Simulation summary

adsorbate-free Mo (110) facet, surface Mo atom (bonded to 10 Mo, and to C of the adsorbate; level with the adsorbate-free surface's top heavy atom; one of 2 alike) beside intact adsorbed RuCp2, at a coverage of 0.89/nm²
functional: PBEsol ΔSCF on r2SCAN+rVV10 geometries
remark: its lab check passed, but had no case like this; partly dissociated, with a bond stretched by over 18%
EB(Mo 3d5/2) (EF = 0, calibrated to one experimental line): 227.72 eV
ΔEB(Mo 3d5/2) relative to the substrate line: -0.18 eV